Fe4Pd (R-3m, #166)
functional: r2SCAN
theoretical density: 8.63 g/cm³
cohesive energy Ec: 4.56 eV/atom
DOS(EF): 0.609 per eV per atom

Ta2WB2P2 (P63/mmc, #194)
functional: r2SCAN
theoretical density: 12.00 g/cm³
formation energy with respect to competing phases: 39 meV per atom
cohesive energy Ec: 6.86 eV/atom
DOS(EF): 0.31 per eV per atom

V2ReNi (Fm-3m, #225), NM calculation
functional: r2SCAN
theoretical density: 11.14 g/cm³
cohesive energy Ec: 5.56 eV/atom
DOS(EF): 1.13 per eV per atom

V3OsBe3 (P6mm, #183)
functional: r2SCAN
theoretical density: 7.78 g/cm³
cohesive energy Ec: 5.05 eV/atom
DOS(EF): 0.54 per eV per atom